DFT results

With r²SCAN, we obtain for a Ga atom (bonded to 5 O; 2.69 Å from the defect) at an O vacancy holding two H (charge +2; as one H on metal and a hydroxyl; the missing O was bonded to 2 Ga; nearest metals Ga at 1.8 Å, Ga at 2.0 Å, Ga at 2.7 Å, In at 3.3 Å and In at 3.5 Å) in amorphous indium-gallium oxide (1:2 In:Ga) (remark: not checked against measurements; a learned potential made the glass; without the cell's charged background, about 0.2 eV higher per unit of positive charge; with the core hole its sign may differ) an initial-state Ga 1s core-level binding energy shift relative to the Ga average in the defect-free film of -0.04 eV and a ΔEB(Ga 1s, initial state) with respect to the same site in the defect-free cell of 0.05 eV.
Calculations on a Ga atom (bonded to 4 O; 2.88 Å from the defect) at interstitial H (charge -1; as H on metal; nearest metals Ga at 1.5 Å, Ga at 2.7 Å, Ga at 2.9 Å, In at 3.2 Å and Ga at 3.3 Å) in amorphous indium-gallium oxide (1:5 In:Ga) with r²SCAN (remark: not checked against measurements; a learned potential made the glass; usually not the lowest form at this charge; includes a lasting rearrangement of the glass; without the cell's charged background, about 0.2 eV higher per unit of positive charge; with the core hole its sign may differ) yield an initial-state Ga 1s core-level binding energy shift relative to the Ga average in the defect-free film of 0.02 eV and a ΔEB(Ga 1s, initial state) with respect to the same site in the defect-free cell of -0.01 eV.
With r²SCAN, we obtain for a Ga atom (neighbours O at 1.81, 1.86 and 1.87 Å; H at 1.63 Å; nearest metal Ga at 2.95 Å; 1.63 Å from the defect) at an O vacancy holding one H (charge +1; as H on metal; the missing O was bonded to 3 Ga and 1 Zn; nearest metals Ga at 1.8 Å, Ga at 2.0 Å, Ga at 2.4 Å, Zn at 2.6 Å and Ga at 3.6 Å) in amorphous InGaZnO_x (In/Ga/Zn molar ratio 1/4/1) (remark: not checked against measurements; a learned potential made the glass; without the cell's charged background, about 0.2 eV higher per unit of positive charge; with the core hole its sign may differ) an initial-state Ga 1s core-level binding energy shift relative to the Ga average in the defect-free film of 0.28 eV and a ΔEB(Ga 1s, initial state) with respect to the same site in the defect-free cell of 0.36 eV.
With r²SCAN, we obtain for a Ga atom (bonded to 5 O; 3.34 Å from the defect) at an O vacancy holding one H (charge +1; as H on metal; the missing O was bonded to 3 Ga; nearest metals Ga at 1.6 Å, Ga at 2.0 Å, Ga at 3.0 Å, Ga at 3.1 Å and Zn at 3.3 Å) in amorphous gallium-zinc oxide (5:1 Ga:Zn) (remark: not checked against measurements; a learned potential made the glass; includes a lasting rearrangement of the glass; without the cell's charged background, about 0.2 eV higher per unit of positive charge; with the core hole its sign may differ) an initial-state Ga 1s core-level binding energy shift relative to the Ga average in the defect-free film of 0.21 eV and a ΔEB(Ga 1s, initial state) with respect to the same site in the defect-free cell of 0.40 eV.
With r²SCAN, we obtain for a Ga atom (bonded to 4 O; 3.37 Å from the defect) at an O vacancy holding one H (charge -1; as H on metal; the missing O was bonded to 3 Ga; nearest metals Ga at 1.6 Å, Ga at 1.9 Å, Ga at 2.1 Å, Ga at 3.2 Å and Ga at 3.4 Å) in amorphous Ga2O3 (remark: not checked against measurements; a learned potential made the glass; metals trap two of the electrons; without the cell's charged background, about 0.2 eV higher per unit of positive charge; with the core hole its sign may differ) an initial-state Ga 1s core-level binding energy shift relative to the Ga average in the defect-free film of -0.22 eV and a ΔEB(Ga 1s, initial state) with respect to the same site in the defect-free cell of 0.00 eV.
Calculations on a Ga atom (neighbours O at 1.81, 1.85, 1.85 and 1.94 Å; nearest metal In at 3.05 Å; 2.7 Å from the defect) at interstitial H (charge +1; as a hydroxyl; nearest metals Ga at 2.5 Å, In at 2.6 Å, Ga at 2.7 Å, In at 2.9 Å and Ga at 2.9 Å) in amorphous InGaZnO_x (In/Ga/Zn molar ratio 2/3/1) with r²SCAN (remark: not checked against measurements; a learned potential made the glass; without the cell's charged background, about 0.2 eV higher per unit of positive charge; with the core hole its sign may differ) yield an initial-state Ga 1s core-level binding energy shift relative to the Ga average in the defect-free film of 0.09 eV and a ΔEB(Ga 1s, initial state) with respect to the same site in the defect-free cell of 0.16 eV.